Computed values

Within r2SCAN+rVV10, a C atom (in C4H13N2O3Si; bonded to 3 H and N; one of 4 alike) of the adsorbed product of the step O-SiH(NMe2)2* + O3 → O-Si(NMe2)2(OOOH)* (earlier: SiH(NMe2)3 binds at O-H and loses NMe2 as HNMe2) on (101)-oriented α-cristobalite SiO₂ with a single-silanol surface concentration of 4.9 × 10¹⁴ cm⁻² (adsorbate coverage of 0.61 per nm²) (remark: the product may have lower forms) is found to have an internuclear distance of the carbon-hydrogen bond of 1.09 angstrom, an internuclear distance of the carbon-nitrogen bond of 1.47 angstrom and a height relative to the topmost heavy atom of the surface before adsorption of 1.7 angstrom.
A C atom (bonded to H and 2 C, and to Mo of the surface; C-C 1.49 Å, C-surface Mo 2.09 Å; one of 2 alike) of intact adsorbed Mo(C6H6)2 on Mo(110) (clean surface) (adsorbate coverage of 0.89 per nm²) was studied in r2SCAN+rVV10 (remark: partly dissociated, with a bond stretched by over 18%), where its internuclear distance of the carbon-hydrogen bond equals 1.09 angstrom and its height relative to the topmost heavy atom of the surface before adsorption equals 2.0 angstrom.
A C atom (bonded to 3 H and N; one of 4 alike) of intact adsorbed SiMe2(NMe2)2 on bare β-Si3N4(0001) (coverage 0.67 per nm²) was studied in r2SCAN+rVV10 (remark: the surface is metastable, as it has a lower form; at best metastable, as a reacted form is lower), where its internuclear distance of the carbon-hydrogen bond equals 1.09 angstrom, its internuclear distance of the carbon-nitrogen bond equals 1.50 angstrom and its height relative to the topmost heavy atom of the surface before adsorption equals 1.9 angstrom.
A C atom (bonded to H and 2 C, and to Si and Co of the surface) of intact adsorbed NiCp2 on bare CoSi₂(111) slab whose topmost trilayer is Si–Co–Si (adsorbate coverage of 0.91 per nm²) was studied in r2SCAN+rVV10 (remark: partly dissociated, with a bond stretched by over 18%), where its internuclear distance of the carbon-hydrogen bond equals 1.18 angstrom, its minimum bond distance r_min(C–C) equals 1.46 angstrom, its longest C–C bond equals 1.48 angstrom, its bond length between adsorbate C and surface Si equals 2.00 angstrom, its bond length between adsorbate C and surface Co equals 2.19 angstrom and its height relative to the topmost heavy atom of the surface before adsorption equals 1.5 angstrom.
A C atom (bonded to H and 2 C, and to 2 Ta of the surface; one of 5 alike) of intact adsorbed aniline on Ta(110) (clean surface) (adsorbate coverage of 0.81 per nm²) was studied in r2SCAN+rVV10, where its internuclear distance of the carbon-hydrogen bond equals 1.10 angstrom, its minimum bond distance r_min(C–C) equals 1.42 angstrom, its longest C–C bond equals 1.45 angstrom, its shortest C–Ta_surf bond distance equals 2.35 angstrom, its longest C–Ta bond length to the surface equals 2.62 angstrom and its height relative to the topmost heavy atom of the surface before adsorption equals 2.1 angstrom.
A C atom (in C11H19O2; bonded to H and 2 C) of reacted 2,2,6,6-tetramethyl-3,5-heptanedione (enol) (split into C11H19O2 (on Zr) and H (on O)) on surface-hydroxylated m-ZrO₂(-111) (4.5 OH_br/nm²) (adsorbate coverage of 0.56 per nm²) was studied in r2SCAN+rVV10 (remark: other products may be lower), where its internuclear distance of the carbon-hydrogen bond equals 1.08 angstrom, its minimum bond distance r_min(C–C) equals 1.39 angstrom, its longest C–C bond equals 1.42 angstrom and its height relative to the topmost heavy atom of the surface before adsorption equals 2.6 angstrom.
A C atom (in CH3; bonded to 3 H, and to 3 W of the surface; one of 2 alike) of the adsorbed product of the step AlMe2* → AlMe* + Me* (earlier: AlMe3 monomer dissociates at its bond to Me) on W(110) (clean surface) (adsorbate coverage of 0.88 per nm²) was studied in r2SCAN+rVV10 (remark: the product may have lower forms), where its internuclear distance of the carbon-hydrogen bond equals 1.12 angstrom, its shortest C–W_surf bond distance equals 2.27 angstrom, its longest C–W bond length to the surface equals 2.43 angstrom and its height relative to the topmost heavy atom of the surface before adsorption equals 1.7 angstrom.
A C atom (bonded to H and 2 C; one of 3 alike) of intact adsorbed aniline on bare hexagonal La2O3(0001) (coverage 0.83 per nm²) was studied in r2SCAN+rVV10, where its internuclear distance of the carbon-hydrogen bond equals 1.08 angstrom, its minimum bond distance r_min(C–C) equals 1.39 angstrom, its longest C–C bond equals 1.41 angstrom and its height relative to the topmost heavy atom of the surface before adsorption equals 2.4 angstrom.